Computed values

crystal & space group & case & functional & remark & result \\
\hline
monoclinic GaCuNa2F6 & C2/m & at the lattice parameters of Ag2CuGaF6 & r2SCAN+D4 & without LO-TO splitting & top zone-centre optical mode 541 cm-1 \\
orthorhombic GaYO3 & Pcca & - & r2SCAN+D3(BJ)-ATM & - & softest optical mode frequency at q = 0 (negative if unstable) -33.07 cm-1; mean high-frequency relative permittivity 3.861; zero-frequency electronic refractive index (directional average) 1.965 \\
trigonal Hg2Ag2LaMg & P-3m1 & - & DFT-r2SCAN & - & electronic density of states near the Fermi level (within about 0.2 eV) 0.618 states/eV per atom \\
triclinic Al2BeTe3Se & P1 & under uniaxial strain of -3% in the [100] direction & DFT-r2SCAN & - & theoretical lowest direct bandgap 2.087 eV \\
2H-silver aluminum oxide & - & +2.25% shear deformation between [11-20] and [0001] & DFT-r2SCAN & - & softest optical mode frequency at q = 0 (negative if unstable) 48.79 cm-1; average lattice thermal conductivity at 300 K 42.82 W/mK; κph(300 K) perpendicular to the c axis 45.54 W/mK; lattice thermal conductivity κL along c at 300 K 37.37 W/mK; average κL at 300 K (isotopically pure) 43.39 W/mK \\
trigonal PdCo5 & P-3m1 & external pressure of 5 GPa & DFT-r2SCAN & - & magnetic moment per atom 1.6 μB/atom \\
orthorhombic VRuHfN3 & Imm2 & - & DFT-HSE06 & - & theoretical band gap Eg 0.0 eV \\
hexagonal CuSrSi & P6_3/mmc & - & PET-OMat-S (machine-learned potential) & - & softest optical mode frequency at q = 0 (negative if unstable) 77.09 cm-1 \\
orthorhombic Ga2InAs3 & Pmm2 & - & PET-MAD-S 1.6 (machine-learned potential) & - & average lattice thermal conductivity at 300 K 16.63 W/mK; average κL at 300 K (isotopically pure) 16.75 W/mK \\
brookite titania & - & +2.25% shear deformation between [100] and [001] & CHGNet 0.3.0 (machine-learned potential) & - & softest optical mode frequency at q = 0 (negative if unstable) 78.63 cm-1 \\
trigonal ZnBe3S3Se & P3m1 & - & DFT-HSE06 & - & theoretical band gap Eg 4.1 eV \\
orthorhombic Ti3WC4 & Amm2 & - & TM & - & V/N 13 Å^3/atom \\
trigonal La3GeS2 & P-3m1 & - & DFT-r2SCAN & - & V/N 28 Å^3/atom \\
hexagonal Ni5Pt & P-6m2 & - & DFT-r2SCAN & doubtful: the run may have ended in a false, metastable or unconverged electronic or spin state; without LO-TO splitting & top zone-centre optical mode 266 cm-1 \\
monoclinic YCuBaSe3 & P2_1/m & - & PET-MAD-S 1.6 (machine-learned potential) & - & V/N 27 Å^3/atom \\
MoRu4Co & R3 & +1.6% biaxial strain in the (0001) plane, other dimensions held & PET-OMat-S (machine-learned potential) & without LO-TO splitting & top zone-centre optical mode 215 cm-1 \\